With r²SCAN, we obtain for a GaAl7O12(01-12) slab (R-3, #148) (outermost layer a half-occupied layer of O, subsurface 4 O and 4 Al) a filled surface states above valence top of 2.12 eV, an empty surface states below conduction bottom of 1.80 eV and a tensile surface stress averaged over directions of 2.2 N/m.